Al6PAs5 in P-4m2, at 2 GPa
functional: r2SCAN meta-GGA
(V − V0)/V0: -2.385 %

CuPt-ordered In0.5Al0.5P in R3m, no. 160, at 1.5 GPa
functional: r2SCAN meta-GGA
(V − V0)/V0: -1.828 %

Rh2Cu3 in I4/mmm, no. 139, at 4 GPa
functional: r2SCAN meta-GGA
(V − V0)/V0: -1.959 %

LaYV2O8 in I-4m2, no. 119, at 6 GPa
functional: r2SCAN meta-GGA
(V − V0)/V0: -4.248 %